compound & space group & functional & result \\
\hline
orthorhombic AgCuFr₂O₄ & #38 & HSE06 & calculated minimum direct energy gap 3.171 eV \\
Zr2RuSi2 & Immm & r2SCAN & volume 16.7 Å3/atom \\